{"formula": "Pd₆CuZn₂ (100) surface", "sg": "Fmmm, No. 69", "case": "6.0 Å thick", "xc": "vdW-DF-cx", "work function φ [eV]": 4.9}
{"formula": "Hf₃Co₄Si₄", "sg": "Immm, No. 71", "xc": "HISS", "mean density of states in a window of roughly ±0.4 eV centred on EF [states/eV per atom]": 0.346}
{"formula": "Sr₂Ti₂Bi₂OF₂", "sg": "I4/mmm, No. 139", "xc": "PET-OMat-S (machine-learned potential)", "mean atomic volume [Å³/atom]": 21}
{"formula": "Pt4Sn", "sg": "Imma", "xc": "r²SCAN", "E_form [eV per atom]": -0.2}
{"formula": "orthorhombic BeSiN₂", "sg": "Pna2₁, No. 33", "case": "substitutional chlorine impurity at the nitrogen site (site 1 of 2), 12.5% Cl doping", "xc": "GGA-PBEsol", "remark": "doubtful", "calculated widest gap in the density of states around EF [eV]": 1.881}
{"formula": "La₂Pt₃NiIn₂ (112̄0) surface", "sg": "P3m1, No. 156", "case": "4.6 Å thick", "xc": "HSE", "remark": "doubtful: it includes the strain energy of another functional's geometry", "E_surf [J m⁻²]": 1.0}
{"formula": "ordered Ba₀.₅Sr₀.₅SnO₂", "sg": "Pmm2, No. 25", "xc": "r2SCAN+D3(BJ)", "mixing energy relative to SrSnO₂ and BaSnO₂ in the Pmmn structure [meV per atom]": 15.15}
{"formula": "HfTiS2Se2", "sg": "P2/m", "case": "Sb substituting for Ti, 1 in 4", "xc": "rev-vdW-DF2", "mean density of states in a window of roughly ±0.4 eV centred on EF [states/eV per atom]": 0.261}
{"formula": "CaPb₃Zr₄O₁₂", "sg": "P1, No. 1", "case": "neutral zirconium vacancy (site 2 of 4), 40-atom supercell", "xc": "HSE", "calculated widest gap in the density of states around EF [eV]": 2.326, "calculated occupied-unoccupied gap [eV]": 2.326}
{"formula": "LaFe", "sg": "R3̄m, No. 166", "case": "substitutional calcium impurity at the lanthanum site, 1 out of 14", "xc": "HSE", "mean density of states in a window of roughly ±0.4 eV centred on EF [states/eV per atom]": 0.686, "spin polarisation in the vicinity of the Fermi level [%]": -8.36, "total spin magnetic moment of the cell [μ_B]": 29.56, "maximum atom-resolved spin moment [μ_B]": 2.751}
{"formula": "ordered Hf₀.₅Zr₀.₅WC₂ (010) surface", "sg": "C2/m, No. 12", "case": "7.9 Å thick", "xc": "HSE", "remark": "doubtful: it includes the strain energy of another functional's geometry", "E_surf [J m⁻²]": 3.1}
{"formula": "CdInSbSe (112̄0) surface", "sg": "R3m, No. 160", "case": "11.2 Å thick", "xc": "GGA-PBEsol", "ionization potential [eV]": 5.0}
{"formula": "ZnIn4P4S", "sg": "R3m", "case": "(11-20) surface, 8.2 Å film", "xc": "WC", "ionization potential [eV]": 5.2}
{"formula": "LaRuGe₃", "sg": "I4mm, No. 107", "case": "neutral germanium vacancy (5-fold site), 25-atom supercell", "xc": "r²SCAN", "average nearest-neighbor outward relaxation at the defect site [angstrom]": 0.013, "largest host-atom relaxation distance [angstrom]": 0.073}
{"formula": "VIn₃Ga", "sg": "R3̄m, No. 166", "xc": "r²SCAN", "net magnetic moment μ [μB per atom]": 0.2}
{"formula": "GaGeSb", "sg": "R-3m", "case": "neutral H interstitial, 24-atom cell", "xc": "r²SCAN", "largest host-atom relaxation distance [angstrom]": 0.799}